Calculated properties

formula	symmetry	case	theory	remark	indium–nitrogen distance for the 4 closest nitrogen neighbors [Å]	k_stretch(In–N) for the 4 nearest N atoms [eV/Å²]
BN	F-43m	In on B's site, neutral	GGA-PBEsol	from a small supercell, whose images affect the defect strongly	1.90	26.4